r2SCAN gives the (10-1) surface plane of V3O4 (P2/c) a surface energy per unit area of 1.20 J/m².